Computed values

Crystal	Symmetry	Case	experimental value	Functional	Result
ordered W0.5Mo0.5Ru3	P-6m2	-2.25% uniaxial deformation along [1-100]	-	PBE	average DOS within approximately ±0.2 eV of the Fermi level 1.030 states/eV per atom; energy relative to the unstrained structure 10.41 meV/atom; uniaxial normal stress (compression negative) -10.15 GPa
TiRu	Pm-3m	on the lattice of HfRu	unstrained TiRu (B2, Pm-3m): band gap = 0 eV (a metal, no gap)	MS2	computed bandgap 0.00 eV